Calculated properties

zinc-blende SiGe (F-43m), B on Ge's site next to interstitial H, an ordered alloy, in its lowest form at each charge; HSE06 (remark: not checked against measurements); change in defect formation energy at -1.5% volumetric strain under hydrostatic deformation, charge state 0: -83 meV; change in defect formation energy at +1.5% volumetric strain under hydrostatic deformation, charge state 0: 79 meV; ΔEf at -2% biaxial strain in the (001) plane, lowest-energy defect orientation, q = 0: -146 meV; ΔEf at +2% biaxial strain in the (001) plane, lowest-energy defect orientation, q = 0: 133 meV; change in defect formation energy at -1% strain under uniaxial stress along [110] for charge state 0, most favorable orientation: -55 meV; change in defect formation energy at +1% strain under uniaxial stress along [110] for charge state 0, most favorable orientation: 11 meV
a-InGaZnO4, In atom (bonded to 6 O at 2.12 to 2.27 Å), pristine structure from quench run 8; r2SCAN (remark: such values missed their lab check, which had only other elements; a learned potential made the glass); indium-115 quadrupolar coupling C_Q: -168 MHz; quadrupole asymmetry parameter η: 0.62
bond scission in a free TiCl(NH3) molecule to form TiCl and NH3; r2SCAN-D4//ωB97X-D3(BJ) (remark: not checked against measurements; a ground state's spin is unsure); ΔE_diss(0 K): 1.13 eV
gas-phase reaction SbI → Sb + I; PBE0-D3(BJ); d_reactant(Sb-I), leaving ligand: 2.682 Å; cumulative Wiberg-Mayer bond order of the leaving ligand to the remaining fragment: 1.19; k_rel (relaxed force constant) of the bond undergoing dissociation: 162 N/m; Bader charge of the leaving ligand in the reactant: -0.34 e; De (frozen fragment geometries): 240 kJ mol⁻¹